formula & theory & remark & n-type Schottky barrier [eV] & p-type Schottky barrier [eV] \\
\hline
P-421c Pd4S(001) on Fddd RuAl2(101) & r2SCAN+rVV10 with HSE06 band edges & this method failed a lab check: a barrier's change between two metals on one substrate & 0.82 & -0.23 \\
ZrSi2 on GaAs(001) & r2SCAN with HSE06 band edges & this method failed a lab check: a barrier's change between two contacts on one III–V crystal; this method failed a lab check: a barrier's change between two nitrides or other such compounds on Si or Ge & 0.61 & 0.61 \\
PtTe2/SiGe(001) & r2SCAN with HSE06 band edges & this method failed its lab check & 0.63 & 0.40 \\
YIr2/H-terminated diamond(001) & r2SCAN with HSE06 band edges & this method failed its lab check & 3.53 & 1.76 \\
Tl/3C-SiC(001) & r2SCAN with HSE06 band edges & this method failed its lab check & 0.60 & 1.62 \\
V2AlC(0001) (P6_3/mmc) on BaGeO3(001) (P2_12_12_1) & r2SCAN+rVV10 with HSE06 band edges & this method failed a lab check: a barrier's change between two metals on one substrate & 1.14 & 4.37 \\
1L-GaS/NiSi2(111) interface & r2SCAN+rVV10 with HSE06 band edges & this method failed a lab check: a barrier's change between two contacts, against spectra & 0.908 & 2.366 \\
Zr3Ga2 on c-BN(110) & r2SCAN with HSE06 band edges & this method failed its lab check & 2.88 & 2.90 \\